Calculated properties

Crystal  Symmetry  System  Functional  Remark  Result
m-ZrO2  -  C_O–La_Zr, q = +3, 3-coordinate O site, point group C1  r2SCAN meta-GGA  the structure may be metastable in r2SCAN  interatomic distance d_C–O from the defect C, averaged over 2 adjacent O atoms 1.309 Å; total spin moment m_spin 0 μ_B
α-Al2O3  R-3c, No. 167  C_Al–La_Al, C1-symmetric defect with net charge -2  HSE06 at r2SCAN's lattice  -  interatomic distance d_C–O from the defect C, averaged over 2 adjacent O atoms 1.412 Å